a-SiO₂/a-InGaZnO₄ stack (model 2), added Mg atom (bonded to 4 O at 1.93 to 2.02 Å; 4.1 Å into the amorphous InGaZnO4 from the interface) at Mg on Ga's site with added H (charge 0; 3.3 Å into the amorphous InGaZnO4 from the interface) in a stack by r2SCAN ΔSCF on HSE06 geometries (remark: atoms' shifts narrowly missed their lab check; one small model of the interface) → core-level Mg 2p binding energy (from the valence band maximum of amorphous InGaZnO4, calibrated to one measured line) 47.82 eV